Computed values

fluorinated α-Al2O3(0001) with 15.3×10¹⁴ F/cm², reaction Al(OH)3* → Al vacancy + Al(OH)3(g) at a top Al atom (originally bonded to 3 O and 3 F), 1.37 nm² supercell by RPBE//r2SCAN+rVV10 (remark: not checked against measurements) → energy cost of releasing the etch product from the surface into the gas phase 2.62 eV
low-density a-InGaZnO4 model with ρ = 5.24 g·cm⁻³, Zn atom (bonded to 3 O; to 4 O without the defect; 1.57 Å from the defect) at an O vacancy (charge 0; the missing O was bonded to 1 Ga and 2 Zn; nearest metals Zn at 1.4 Å, Zn at 1.6 Å, Ga at 1.6 Å, Zn at 3.5 Å and Ga at 3.6 Å) by HSE06 on r2SCAN geometries (remark: such values missed their lab check; a learned potential made the glass) → C_Q (e²qQ/h) of ⁶⁷Zn -11.5 MHz
bare (110)-oriented molybdenum surface, C atom (in C8H24N4Ta; bonded to 3 H and N; one of 8 alike) of reacted Ta(NMe2)5 (split into C8H24N4Ta (on Mo) and C2H6N (on Mo)), coverage 0.89 × 10¹⁴ cm⁻² by PBEsol ΔSCF on r2SCAN+rVV10 geometries (remark: its lab check passed, but had no case like this; other products may be lower; the hole is probably overscreened in this small cell; a charge-transfer final state, so the main line may lie higher) → C 1s binding energy (referenced to the Fermi level, calibrated to one measured line) 286.03 eV
180° DW on (21-30) in wurtzite-type Al0.583Sc0.417N, kinked IDB*, kink spacing 2½ cells, migrating by kink motion, single random configuration of 216 sites by PBEsol on r2SCAN+rVV10 geometries (remark: not checked against measurements) → EDW 179 mJ/m²
dimerized (100) surface of Si0.5Ge0.5 with (2×1) periodicity and one hydrogen atom adsorbed on each dimer atom, Cl atom (bonded to Ge of the surface) of reacted Cl2 (split into Cl (on Ge) and Cl (on Si)), coverage 0.82 × 10¹⁴ cm⁻² by r2SCAN+rVV10 (remark: one random arrangement of the alloy; other products may be lower) → adsorbate–substrate bond distance d(Cl–Ge) 2.18 Å, height above the topmost non-hydrogen atom of the adsorbate-free surface 2.1 Å
α-AlF3(01-12) at its fivefold-coordinated site, ligand transfer F* + AlCl(CH3)2 → CH3* + AlFCl(CH3), which hands CH3 to a top Al atom (originally bonded to 5 F), 1.92 nm² supercell by r2SCAN+rVV10 (remark: the saddle may be that of another motion) → zero-point correction to the activation barrier from the adsorbed state 0.01 eV, zero-point contribution to the energy of the transition state above the separated reactants 0.07 eV
reaction Al(iPr-amd)* → Al* + iPr-amd* on Al-terminated θ-CuAl2(001), iPr-amd: N,N'-diisopropylacetamidinate by r2SCAN+rVV10//rev-vdW-DF2 (remark: this method puts whole depositions too far uphill) → ΔE of reaction with adsorbates at infinite separation -0.20 eV
gas-phase dissociation SnH2Br⁺ → SnH2⁺ (as loosely held pieces) + Br by ωB97M-V//ωB97X-D3(BJ) (remark: not checked against measurements) → reaction energy for dissociation at 0 K 2.26 eV
2H-WSe2 (P63/mmc) doped on the Se site to As/(As + Se) = 6.25% (2.0×10²¹ cm⁻³), ordered uncharged dopants in a bulk layered crystal, r2SCAN+rVV10-optimized lattice of the undoped material, spin-orbit effects ignored by TASK on r2SCAN+rVV10 geometries (remark: not checked against measurements) → doping shift ΔEv of the lowest-energy component of the split VB edge -0.728 eV, spectral weight of the lowest sublevel of the split valence band edge 11 %, dopant-induced energy shift of the second-lowest-lying state split from the valence-band edge 0.248 eV, share of the valence-band-edge spectral weight in the second-lowest split level 88 %
Cu in Fm-3m, Ti-C pair (Ti on Cu's site and interstitial C), 108-site supercell, 4.08 Å apart, sharing 1 host neighbour, C beside 6 Cu by RPBE on rescaled r2SCAN geometries (remark: not checked against measurements) → Eb (positive if bound) 0.009 eV
α-quartz SiO2 in P3221, As on Si's site next to F on O's site, charge -1, spin 1/2, about C1 symmetry, nucleus: As with 3 O at 1.83 to 2.04 Å, part of the defect and with the most spin by PBEsol on HSE06 geometries (remark: this charge is never the stable one) → ⁷⁵As NQCC -246 MHz, local spin population from Voronoi analysis 0.647 electrons
bond cleavage in MoOBr3* yielding MoOBr2* and Br* on the Mo/N-terminated (001) facet of β-phase Mo2N by r2SCAN+rVV10//rev-vdW-DF2 (remark: the same calculation in rev-vdW-DF2 missed its lab check) → transition-state energy relative to the adsorbed reactant 0.20 eV